Computed values

At the GFN1-xTB (tight binding) level, GaAl2P3 (#36) shows an alloy formation enthalpy from the P63mc parent compounds GaP and AlP of -42.67 meV atom⁻¹.
At the LDA level, GaAl5P6 (#157) (remark: doubtful: it includes the strain energy of another functional's geometry) shows an alloy formation enthalpy from the P63mc parent compounds GaP and AlP of 1.509 meV atom⁻¹.
According to PET-OMat-S (machine-learned potential), Ga5AlP6 (#157) has an alloy formation enthalpy from the P63mc parent compounds GaP and AlP of 0.719 meV atom⁻¹.